First-principles data

| Formula | Space group | Functional | Remark | Hole eff. mass (directional harmonic avg.) [m_0] |
|---|---|---|---|---|
| Rb2LiCoCl6 | P-3m1, No. 164 | r²SCAN | doubtful | 4.628 |